Calculated properties

SiOCH, modeled as methylated amorphous SiO<sub>2</sub> with 2.8 Si-CH<sub>3</sub> and 1.4 OH per nm², tricarbonyl(trimethylenemethane)ruthenium adsorbed on a full inhibitor layer of methanesulfonic acid (bound by MeSO3H + OH* → CH3SO3* + H2O; 0.7 per nm²), A = 1.45 nm² per cell | transition-state theory on ωB97M-V//r2SCAN+rVV10 (remark: not checked against measurements; one patch of a glass that a learned potential made; the slab may have a lower form; with estimated vibrations) | log10 of the rate constant of molecular desorption in s⁻¹ (150 °C) 12.6
amorphous Si<sub>3</sub>N<sub>4</sub> with surface densities of 4.3 NH<sub>2</sub> and 4.3 NH per nm², tetrakis(dimethylamido)hafnium adsorbed on a full inhibitor layer of 2,2,6,6-tetramethyl-3,5-heptanedione (enol) (bound by Hthd + NH2* → C11H19O2* + NH3; 1.7 per nm²), A = 1.16 nm² per cell | transition-state theory on HSE06-D3(BJ)//r2SCAN+rVV10 (remark: not checked against measurements; one patch of a glass that a learned potential made; the slab has a lower form; with estimated vibrations) | log10 of the rate constant of molecular desorption in s⁻¹ (150 °C) 12.2
bare Ru(0001), pentakis(dimethylamido)tantalum adsorbed on a full inhibitor layer of butanethiol (bound by BuSH → C4H9S* + ½ H2; 5.7 per nm²), less one molecule per cell,, 1.57 nm² cell | transition-state theory on optB88-vdW//r2SCAN+rVV10 (remark: not checked against measurements; with estimated vibrations) | log10 of the rate constant of molecular desorption in s⁻¹ (150 °C) 9.4 | log10 of the rate constant of molecular desorption in s⁻¹ (250 °C) 11.4 | log10 of the rate constant of molecular desorption in s⁻¹ (350 °C) 12.7
bare W(110), Mo(CO)6 adsorbed on a full inhibitor layer of ethanethiol (bound by EtSH → C2H5S* + ½ H2; 6.1 per nm²), less one molecule per cell,, 1.48 nm² cell | transition-state theory on optB88-vdW//r2SCAN+rVV10 (remark: not checked against measurements; with estimated vibrations) | log10 of the rate constant of molecular desorption in s⁻¹ (150 °C) 12.9
clean TiN(100), HfCl4 adsorbed on a full inhibitor layer of butylphosphonic acid (bound by BuPO3H2 → PC4H10O3* + ½ H2; 5.6 per nm²), A = 1.78 nm² per cell | transition-state theory on optB88-vdW//r2SCAN+rVV10 (remark: not checked against measurements; its electronic state is in doubt; with estimated vibrations) | log10 of the rate constant of molecular desorption in s⁻¹ (150 °C) 12.6
amorphous Al2O3 with 7.2 OH per nm², full inhibitor layer of 1,3-dimethylimidazol-2-ylidene (bound by IMe → IMe*), 1.11 nm² cell, 0.9 molecules per nm² | transition-state theory on rev-vdW-DF2//r2SCAN+rVV10 (remark: r2SCAN+rVV10 missed its lab check on layers' densities and losses; one more molecule would fit; one patch of a glass that a learned potential made; the slab has a lower form) | log10 of the rate constant of molecular desorption in s⁻¹ (150 °C) -1.6 | log10 of the rate constant of molecular desorption in s⁻¹ (250 °C) 2.2 | log10 of the rate constant of molecular desorption in s⁻¹ (350 °C) 4.7 | log10 of the rate constant of molecular desorption in s⁻¹ (450 °C) 6.5
Si(100)-(2×1), with one H on each dimer atom, carrying the product of MoO2Br2 → MoOBr2(H)* + O* (with what it took from the surface in brackets), H2 adsorbed, A = 1.18 nm² per cell | transition-state theory on optB88-vdW//r2SCAN+rVV10 (remark: not checked against measurements) | log10 of the rate constant of molecular desorption in s⁻¹ (150 °C) 12.2 | log10 of the rate constant of molecular desorption in s⁻¹ (250 °C) 12.2 | log10 of the rate constant of molecular desorption in s⁻¹ (350 °C) 12.2 | log10 of the rate constant of molecular desorption in s⁻¹ (450 °C) 12.1